{"formula": "YSc2In3N6", "sg": "Cm", "case": "neutral N vacancy (next to 3 In, 2 Sc and 1 Y), 24-atom cell", "xc": "r2SCAN meta-GGA", "mean outward shift of the defect site's first shell of neighbours [Å]": 0.024, "largest shift of a host atom [Å]": 0.122}
{"formula": "CuGa3AsPTe2", "sg": "I212121", "xc": "HSE06 hybrid DFT", "volume [Å³/atom]": 24.4}
{"formula": "TaNi(001)", "sg": "#129", "case": "thickness t = 11.5 Å", "xc": "HSE06 hybrid DFT", "work function [eV]": 4.62}
{"formula": "Ag6InAl", "sg": "#123", "xc": "HISS", "density of states within about 0.4 eV of the Fermi level [states/eV per atom]": 0.256}
{"formula": "wurtz-stannite Cu2CdSiS4", "case": "Cu-site Sn (SnCu), substituted fraction x = 1/8", "xc": "r2SCAN+D3(BJ)", "remark": "doubtful: it includes the strain energy of another functional's geometry", "substitution energy [eV]": 2.79}
{"formula": "FeSi2 (iron disilicide)", "case": "(110) slab, around 8 angstroms thick, outermost iron swapped out for cobalt", "xc": "WC", "density of states within about 0.2 eV of the Fermi level [states/eV per atom]": 0.767}
{"formula": "SnSb2Te4", "sg": "R-3m", "case": "Au substituting for Sb, 1 in 8", "xc": "TASK", "calculated widest gap near the Fermi level [eV]": 0.610, "calculated gap between filled and empty levels [eV]": 0.000}
{"formula": "YbPdPb", "sg": "#189", "xc": "r2SCAN meta-GGA", "remark": "doubtful: the average over energy may be far from the value at the Fermi level itself, and can even change the other way", "density of states within about 0.4 eV of the Fermi level [states/eV per atom]": 4.292}
{"formula": "SrCa4Ag2(001)", "sg": "#11", "case": "thickness t = 8.2 Å", "xc": "DFT-LDA", "work function [eV]": 2.75}
{"formula": "Mg3HgTeSe3", "sg": "#160", "xc": "HSE06 hybrid DFT", "volume [Å³/atom]": 28.7}
{"formula": "L12 MnPt3", "sg": "Pm-3m", "xc": "DFT-LDA", "density of states within about 0.4 eV of the Fermi level [states/eV per atom]": 0.915, "spin polarisation near the Fermi level [%]": 43.70, "largest spin moment on one atom [μB]": 3.561, "experiment": "ordered moment = 3.64 μB (Cu3Au type, for Mn)"}
{"formula": "W3ReSSe7", "sg": "#6", "case": "Se-site N (NSe) (site 5 of 7), doped with 7.14% nitrogen", "xc": "HSE06 hybrid DFT", "largest spin moment on one atom [μB]": 0.284}